Computed values

formula; space group; case; method; result
SrMgPd2 (11-20); R-3m, no. 166; 9.0 Å thick layer; r²SCAN; "average nearest-neighbour interatomic distance 2.754 Å; height difference between the highest and lowest nuclei in the film 6.735 Å; shortest interatomic distance 2.622 Å"
GaAlNP (110); Pmc21, no. 26; 15.2 Å thick layer; HSE; "average nearest-neighbour interatomic distance 1.998 Å; height difference between the highest and lowest nuclei in the film 13.99 Å; shortest interatomic distance 1.765 Å"
Rb2NiSb2 (100); Cmcm, no. 63; 11.0 Å thick layer; r²SCAN; "average nearest-neighbour interatomic distance 2.890 Å; height difference between the highest and lowest nuclei in the film 10.07 Å; shortest interatomic distance 2.522 Å"
Ba2GaSn6 (110); Fm-3m, no. 225; 7.2 Å thick layer; r²SCAN; "average nearest-neighbour interatomic distance 3.069 Å; height difference between the highest and lowest nuclei in the film 6.230 Å; shortest interatomic distance 2.867 Å"
Al5PAsSb3 (11-20); R3m, no. 160; 4.2 Å thick layer; HSE; "average nearest-neighbour interatomic distance 2.455 Å; height difference between the highest and lowest nuclei in the film 2.900 Å; shortest interatomic distance 2.291 Å"
Cs2BaCd2Te4 (010); C2/m, no. 12; 9.4 Å thick layer; r²SCAN; "average nearest-neighbour interatomic distance 3.055 Å; height difference between the highest and lowest nuclei in the film 7.513 Å; shortest interatomic distance 2.646 Å"
In2SeS (110); Pmn21, no. 31; 3.8 Å thick layer; HSE; "average nearest-neighbour interatomic distance 2.541 Å; height difference between the highest and lowest nuclei in the film 2.529 Å; shortest interatomic distance 2.467 Å"
MgSnGe2O6 (001); C2/c, no. 15; 8.0 Å thick layer; HSE; "average nearest-neighbour interatomic distance 1.794 Å; height difference between the highest and lowest nuclei in the film 6.955 Å; shortest interatomic distance 1.703 Å"
AgBrCl; Cm, no. 8; two-dimensional crystal, 4-layer slab; r2SCAN+D3(BJ); "average nearest-neighbour interatomic distance 2.513 Å; height difference Δz between the highest and lowest atoms 20.30 Å; avg. interlayer spacing 5.763 Å"
Sn5SSe4; C2/m; (100) surface, 6.0 Å film; r²SCAN; "average nearest-neighbour interatomic distance 2.694 Å; height difference between the highest and lowest nuclei in the film 4.905 Å; shortest interatomic distance 2.463 Å"
Ba; -; (0001) film, about 14 Å thick, with Ca for the outermost Ba; GGA-PBEsol; "average nearest-neighbour interatomic distance 4.017 Å; height difference Δz between the highest and lowest atoms 9.859 Å; substituent–host nearest-neighbor distance in the film 4.017 Å"
Cs2UBr6 (cesium hexabromouranate(IV)); Fm-3m, no. 225; (111) surface plane, 19.1 Å thick layer; GGA-PBEsol; "average nearest-neighbour interatomic distance 2.986 Å; height difference between the highest and lowest nuclei in the film 15.87 Å; shortest interatomic distance 2.743 Å"